Calculated properties

At the ωB97M-V//ωB97X-D3(BJ) level, gaseous OsOCl (name: chlorooxoosmium) shows a spin multiplicity of the lowest electronic state of 2. According to r2SCAN with HSE06 band edges, a Sn dopant on an Al site (Sn_{Al}) in Al7InN8 (Cm) (ordered alloy, Wyckoff position 2a, coordinated by 4 N at an average distance of 1.91 Å, chemical potentials referenced to the elemental phases) (remark: not checked against measurements) has a formation energy ΔEf with the Fermi level at the center of the bandgap of 3.61 eV and a ground-state defect charge for EF − EV = Eg/2 of 1 e. At the PBEsol level, BeO (wurtzite), Mg content 16.7% of cation sites (zero pressure, one Be40Mg8O48 SQS) (remark: not checked against measurements) shows a static relative permittivity εr normal to c at constant strain of 7.43, a static dielectric tensor component ε33 at fixed strain of 8.71, an ε∞ (E ⊥ c) of 3.12 and an out-of-plane optical dielectric constant (parallel to c) of 3.18. At the rev-vdW-DF2//r2SCAN+rVV10 level, the reaction Mo(NMe2)4 → C8H23MoN4* + H* (by C-H scission; Mo(NMe2)4 = tetrakis(dimethylamido)molybdenum) at a full inhibitor layer of bis(dimethylamino)dimethylsilane (bound by SiMe2(NMe2)2 → SiC6H17N2* + ½ H2; 2.0 per nm²) on clean Mo(110) surface (cell footprint 1.54 nm²) (remark: not checked against measurements; a product has no bond to the surface, and might desorb; the inhibitors move aside, over an unknown barrier) shows a ΔE_rxn (separated reactants → adsorbed products) of 0.22 eV. At the ωB97M-V//ωB97X-D3(BJ) level, the gas-phase dissociative ionization e⁻ + tBuCl → CH3CCl(CH2)CH3⁺ (rearranged) + H + 2 e⁻ (parent molecule: tert-butyl chloride) shows a thermodynamic energy threshold E_thr at 0 K of 11.22 eV. At the PBEsol + transition-state theory with r2SCAN vibrations level, nickel disilicide (NiSi2) (Fm-3m) (Ni excess of 0.2 at.%) (remark: the same calculation in r2SCAN missed its lab check on diffusion in compounds; which defect holds an off-stoichiometry is unsure; leaves out a mechanism that could be faster) shows an activation energy for net-transport (not tracer) diffusion of Si at 300 °C of 1.72 eV, a log10 of the mass-transport (non-tracer) diffusion coefficient of Si in cm²/s at 100 °C of -26.1, a log10 of the mass-transport (non-tracer) diffusion coefficient of Si in cm²/s at 300 °C of -18.0 and a log10 of the mass-transport (non-tracer) diffusion coefficient of Si in cm²/s at 400 °C of -15.7. At the RPBE//r2SCAN+rVV10 level, the etch step SF4(g) → F (on 1 Ti) + SF3 (on 1 O) (SF4 breaking its S-F bond) on clean TiO2(110) (rutile) (simulation cell with a 1.15 nm² cross-section parallel to the surface) (remark: not checked against measurements; sensitive to the slab's thickness) shows a reactant adsorption energy before reaction (negative means binding) of 0.18 eV and a ΔE from the separated reactants to the product of -0.54 eV. According to r2SCAN+rVV10, the ligand transfer O* + BBr3 → O-BBr2* + Br*, which hands Br to a top Hf atom (originally bonded to 6 O) on clean monoclinic HfO2(-111) surface (simulation cell with a 1.31 nm² cross-section parallel to the surface) has a zero-point vibrational energy correction to the adsorption energy before reaction of 0.04 eV and a zero-point energy correction to the reaction energy, from separated reactants to product of 0.05 eV.